HSE06 on r²SCAN geometries run on amorphous InGaZnO4, O atom (neighbours Ga at 1.97 Å (which has 5 O), Zn at 2.11 Å (5 O), In at 2.16 Å (5 O), In at 2.33 Å (4 O); 3.54 Å from the defect) at an O vacancy (charge 0; the missing O was bonded to 2 In, 1 Ga and 1 Zn; nearest metals In at 1.9 Å, Zn at 2.0 Å, Ga at 2.0 Å, In at 2.1 Å and Zn at 3.3 Å) (remark: such values missed their lab check; a learned potential made the glass) finished: ¹⁷O quadrupole coupling constant (C_Q) = 2.99 MHz, η (EFG) = 0.59